First-principles data

crystal  symmetry  case  method  remark  result
(112̄0) beta-diniobium carbide surface  -  8.1 Å film  r2SCAN  -  density of states within about 0.2 eV of the Fermi level 0.667 states/eV per atom
Ca5Mg4Y  P4/mmm  -  HSEsol  -  density of states within about 0.2 eV of the Fermi level 0.835 states/eV per atom
(010) Al₃Cu₂NiHf₂Sc surface  Amm2  16.7 Å film  r2SCAN  -  density of states within about 0.2 eV of the Fermi level 0.611 states/eV per atom
(100) Al₂Zn₂Ca surface  I4/mmm  8.2 Å film  PBEsol  doubtful  density of states within about 0.2 eV of the Fermi level 0.454 states/eV per atom
Cu2Te  Cmcm  sheet, 2 layers  r²SCAN+rVV10  doubtful: the k-mesh, or the interpolation on it, may be too coarse  density of states within about 0.2 eV of the Fermi level 0.571 states/eV per atom
Zr2NiP2  P63/mmc  (10-10) surface, 6.5 Å film  PBEsol  doubtful  density of states within about 0.2 eV of the Fermi level 0.457 states/eV per atom
Rh₃RuHf₄  I4/mmm  -  HISS  -  density of states within about 0.2 eV of the Fermi level 0.488 states/eV per atom
(001) PtV₂ surface  Fmmm  5.9 Å film  PBEsol  -  density of states within about 0.2 eV of the Fermi level 1.459 states/eV per atom
Sn₄AuPt₂  -  (0001)-oriented film, about 9 Å thick (on the ordered crystal's own axes), with Ge for the outermost Sn  WC  doubtful  density of states within about 0.2 eV of the Fermi level 0.585 states/eV per atom
TaRu3  -  (0001) film, about 9 Å thick, with Co for the outermost Ru  v2-sregTM  -  density of states within about 0.2 eV of the Fermi level 1.046 states/eV per atom; spin polarisation near the Fermi level -13.45 %; largest spin moment on one atom 1.452 μB
(101̄1) Cr₆ScGe₆ surface  P6/mmm  11.5 Å film  r²SCAN+rVV10  doubtful: the cells may be in different spin or electronic states, so their differences needn't come from the stated change  density of states within about 0.2 eV of the Fermi level 0.718 states/eV per atom
(010) Pt₂B surface  Fddd  10.7 Å film  r²SCAN+SOC  -  density of states within about 0.2 eV of the Fermi level 0.347 states/eV per atom